When TaNbSi2C4 in P3m1 (P3m1 order with 10% unlike pairs) is calculated with DFT (PBEsol), the atomic volume is 12.1 A^3/atom.
We ran DFT (PBE) on Ni2GeSi in #25 and found that its atomic volume is 12.6 A^3/atom.
When WMo3N4 in Imm2 is calculated with DFT (LDA), the maximum distance from Mo to its first-shell neighbors is 2.182 Å.
We ran MEAM (force field) on CoFe7 in #10 (biaxially strained by -0.8% in the (100) plane) and found that its atomic volume is 11.5 A^3/atom.